First-principles data

BaBiO2I (space group Cmcm, No. 63) by an optimally tuned hybrid (PBE-based) => tuned percentage of short-range HF exchange 46.4 %, WF spread Ω for the orbital used to tune the hybrid 2.59 Å²
wurtzite magnesium telluride (space group P63mc, No. 186) by an optimally tuned hybrid (PBE-based) => tuned percentage of short-range HF exchange 43.1 %, WF spread Ω for the orbital used to tune the hybrid 2.88 Å²
LaTh2O4N (space group R3m) by an optimally tuned hybrid (PBE-based) => tuned percentage of short-range HF exchange 16.8 %, WF spread Ω for the orbital used to tune the hybrid 2.37 Å²
gold monocyanide (space group P6mm, No. 183) by an optimally tuned hybrid (PBE-based) => tuned percentage of short-range HF exchange 30.3 %, WF spread Ω for the orbital used to tune the hybrid 2.33 Å²
K3InBr4 (space group I4/mmm, No. 139) by an optimally tuned hybrid (PBE-based) => tuned percentage of short-range HF exchange 44.0 %, WF spread Ω for the orbital used to tune the hybrid 5.02 Å²
hexagonal lithium cadmium borate by an optimally tuned hybrid (PBE-based) => tuned percentage of short-range HF exchange 33.3 %, WF spread Ω for the orbital used to tune the hybrid 0.88 Å²
Tl3YBr6 (space group P21/c) by an optimally tuned hybrid (PBE-based) => tuned percentage of short-range HF exchange 43.6 %, WF spread Ω for the orbital used to tune the hybrid 2.77 Å²
NaTl2InF6 (space group Fm-3m, No. 225) by an optimally tuned hybrid (PBE-based) => tuned percentage of short-range HF exchange 62.9 %, WF spread Ω for the orbital used to tune the hybrid 1.84 Å²
Rb2LiAlF6 (space group Fm-3m) by an optimally tuned hybrid (PBE-based) => tuned percentage of short-range HF exchange 45.2 %, WF spread Ω for the orbital used to tune the hybrid 0.89 Å²
Mg3TeSe2 (space group R3m) by an optimally tuned hybrid (PBE-based) => tuned percentage of short-range HF exchange 43.8 %, WF spread Ω for the orbital used to tune the hybrid 2.78 Å²
K2PbCr2O8 (space group R-3m, No. 166) by an optimally tuned hybrid (PBE-based) => tuned percentage of short-range HF exchange 19.0 %, WF spread Ω for the orbital used to tune the hybrid 1.12 Å²
RaBaBr4 (space group P4/mmm, No. 123) by an optimally tuned hybrid (PBE-based) => tuned percentage of short-range HF exchange 48.7 %, WF spread Ω for the orbital used to tune the hybrid 2.14 Å²
CuBS2 (space group I-42d) by an optimally tuned hybrid (PBE-based) => tuned percentage of short-range HF exchange 24.4 %, WF spread Ω for the orbital used to tune the hybrid 3.66 Å²
Hg3S2I2 (space group I213, No. 199) by an optimally tuned hybrid (PBE-based) => tuned percentage of short-range HF exchange 37.6 %, WF spread Ω for the orbital used to tune the hybrid 3.21 Å²
double perovskite Ba2InSbO6 by an optimally tuned hybrid (PBE-based) => tuned percentage of short-range HF exchange 24.7 %, WF spread Ω for the orbital used to tune the hybrid 1.26 Å²
potassium iodate (space group R3c, No. 161) by an optimally tuned hybrid (PBE-based) => tuned percentage of short-range HF exchange 28.5 %, WF spread Ω for the orbital used to tune the hybrid 2.65 Å²